formula  space group  functional  result
KNb$_3$O$_8$ (potassium triniobate)  Cmcm  DFT (r2SCAN)  heat of formation -2.9 eV per atom
CCl$_2$Nb$_2$  R$\bar{3}$m  r²SCAN+rVV10  V/N 17 Å³/atom
B$_2$Na$_3$O$_6$Y  Pnma  DFT (r2SCAN)  bulk modulus B 71 GPa
Al$_3$Cl$_{16}$Li$_3$Si  P$\bar{4}$3n  r²SCAN, for one domain at 0 K  absolute c-axis piezoelectric strain coefficient d$_{33}$ 0.0 pC/N